According to HISS, Al2Ga2P2AsSb [Pmm2] has a longitudinal wave velocity of the polycrystalline aggregate of 5.977 km s⁻¹, a polycrystalline transverse sound velocity of 3.481 km s⁻¹ and a Θ_D (elastic) of 406.1 K.